## α-cristobalite SiO2(101) with a single-silanol surface concentration of 4.9 × 10¹⁴ cm⁻², reaction O-GaMe2* + OH → O-GaMe(CH2)* + H2O (hydrogen abstraction by a radical; following O-H* + GaMe3 → O-GaMe2* + CH4; the grafted Ga is bonded to one O and one OH of the surface), 1.63 nm² cell
HSE06-D3(BJ)//r²SCAN+rVV10 results
remark: not checked against measurements; a lower path may exist; depends by tenths of an eV on whether the radical is hydrogen-bonded; depends on whether the radical takes a hydrogen bond; the saddle may be that of another motion
activation barrier (from the adsorbed state): 0.34 eV
transition-state energy (relative to the separated reactants): -0.19 eV
reverse barrier (from the adsorbed products): 0.73 eV

## Si(100)-(2×1), with one Cl on each dimer atom, etch step (*Si)SiCl3 + *Si-Cl → *Si-*Si + SiCl4(g) (SiCl4 leaving, with a neighbour's Cl; once the site has reacted with 2 Cl2), 1.18 nm² cell
RPBE//r²SCAN+rVV10 results
remark: r2SCAN+rVV10 missed its lab check on barriers; includes the strain of a crowded layer
activation barrier (from an intermediate): 0.11 eV

## Br/Ge(100)-(2×1) with Br-Ge-Ge-Br dimers, etch step (*Ge)2GeBr2 → the surface without it + GeBr2(g) (GeBr2 leaving; once the site has reacted with 1 Br2), 1.28 nm² cell
HSE06-D3(BJ)//r²SCAN+rVV10 results
remark: r2SCAN+rVV10 missed its lab check on barriers; a lower path may exist; includes the strain of a crowded layer; one ligand starts as a bridge to another atom; other bonds change too
activation barrier: 0.67 eV
reverse barrier (from the adsorbed products): 0.36 eV
overall barrier (largest rise from any state to a later one, desorption included): 0.82 eV